- (110) surface of molybdenum with one adatom, reaction Mo* + 3 HCOOH(g) → Mo(HCOO)3(g) + 1.5 H2(g) at the added Mo atom (originally bonded to 4 Mo), 1.75 nm² cell: r2SCAN+rVV10 (remark: not checked against measurements) overall reaction energy per removed atom -0.52 eV
- elementary step Al(CH3)2F* → Al(CH3)F* + CH3* on NiAl(110) with mixed Al/Ni termination: RPBE//rev-vdW-DF2 activation energy (E_a) relative to the adsorbed reactant state 0.34 eV, E_a,app (from the gas-phase reactant) -0.14 eV
- amorphous In-Ga-Zn oxide (In:Ga:Zn = 2:1:1), H atom (neighbours Ga at 1.59 Å (which has 3 O), In at 2.10 Å (3 O); nearest O at 2.60 and 2.65 Å) at an O vacancy holding one H (charge -1; as H on metal; the missing O was bonded to 2 In and 1 Ga; nearest metals In at 1.9 Å, Ga at 2.1 Å, In at 2.3 Å, Zn at 2.7 Å and Zn at 3.2 Å): LAK on r2SCAN geometries (remark: such values missed their lab check, which had only other elements; a learned potential made the glass; it may ionize in a larger cell; metals trap two of the electrons, and in HSE06 such forms are almost never as stable as charge +1) ²H C_Q 0.085 MHz, quadrupolar asymmetry 0.10
- Ti-terminated rock-salt TiN(111) / hcp Ru(0001) junction, listed from the bottom up, matched at 7:9 surface cells, strained by up to 1.2%, each crystal's close-packed rows turned from the last one's by 19°: LAK + Landauer transport (remark: the same calculation in r2SCAN missed its lab check on sharp joins of pure metals; an idealized interface) specific resistance 0.959 fΩ m², average reflection probability for electrons incident from the lower TiN 53.8 %, mean electron reflection probability for incidence from the upper Ru 64.4 %, G/A (Landauer) 0.6169 ×10¹⁵ S/m²
- a free-standing (010) film of 8 cation layers cut from polar orthorhombic (Pca21) HfO2, polar axis c, with 2 × (O replaced by 2 F) on each face per 26 Å² cell: one-shot HSE06 on r2SCAN+rVV10 orbitals and geometries (remark: not checked against measurements) γ_surf (mean of both faces, relative to the crystal and free HF and H2O at 0 K) -1.0 J/m2, excess energy over the bulk monoclinic (P21/c) polymorph and free HF and H2O molecules at 0 K -138.6 meV per cation, E(parent bulk) − E(monoclinic P21/c bulk) 71.9 meV per cation, reaction energy relative to the bare film per O replaced by 2 F, consuming HF and releasing H2O (negative if favorable) -2.430 eV, IE shift vs. bare film (from bulk E_v, avg. of both faces) -0.08 eV
- HCHO adsorbed on the Ir(111) surface: r2SCAN+rVV10//rev-vdW-DF2 (remark: the same calculation in rev-vdW-DF2 missed its lab check; some starts fell apart, so it may be short-lived) adsorption energy, with more negative values meaning stronger binding -1.33 eV, formation energy relative to CH4(g), H2O(g) and H2(g) 1.28 eV
- gas-phase reaction MgCp(OtBu) → MgCp + OtBu: PBE0-D3(BJ) length of the Mg-O bond to the dissociating ligand before dissociation 1.766 Å, overall Wiberg-Mayer bond order between the leaving ligand and the rest of the complex 0.33, reciprocal of the compliance constant of the bond that breaks 338 N/m, total Bader charge of the departing ligand in the reactant complex -0.89 e, unrelaxed electronic dissociation energy 393 kJ mol⁻¹
- Dy:Hf0.5Zr0.5O2 in the antipolar Pbca phase, 18.8 cation% Dy, with compensating V_O on 4.69% of O sites, stress-free, one quasi-random Hf13Zr13Dy6O61 cell: r2SCAN+rVV10 (remark: the antipolar phase is strongly distorted; a more distorted form of the stress-free antipolar phase is lower) volume per cation site 34.31 Å^3
- AlI2 adsorbate on the Al/Co-terminated CoAl(110) facet: RPBE//rev-vdW-DF2 (remark: the same calculation in rev-vdW-DF2 missed its lab check; a bond is so stretched that an adsorbate may be little more than its pieces; some starts fell apart, so it may be short-lived) formation energy with Al(s), HI(g) and H2(g) as reference states -3.71 eV
- Ti2InN (space group P63/mmc), r2SCAN structure: LAK + Boltzmann transport with a constant relaxation time (remark: the same calculation in r2SCAN missed its lab check on Hall coefficients for a constant mean free path) low-field Hall coefficient R_0 for H ∥ a at T = 295 K -6.73 ×10⁻¹⁰ m³/C, low-field ordinary Hall coeff. (295 K, B ∥ c, n-type negative) -6.19 ×10⁻¹⁰ m³/C, ordinary Hall effect (OHE) coefficient averaged over orientations at 295 K (weak field, negative for electrons) -6.55 ×10⁻¹⁰ m³/C
- InGaZnO4 (R3m) with Ca on 11.1% of the Zn sites (1.4×10²¹ cm⁻³), crystal with Ga and Zn in separate layers, periodic array of neutral dopants, at the undoped r2SCAN lattice, no spin-orbit coupling: HSE06 on r2SCAN geometries (remark: not checked against measurements) Ω_cell × rms electron–dopant matrix element M_kk′ for k and k′ 0.73 Å⁻¹ apart at 1.51 eV from the band edge 22 eV Å³
- dissociative electron attachment to gas-phase CoF(CO)3 yielding F⁻ and Co(CO)3: B2GP-PLYP-D3(BJ)//ωB97X-D3(BJ) (remark: not checked against measurements; a ground state's spin is unsure; spin-contaminated) thermodynamic threshold (T = 0 K) 0.87 eV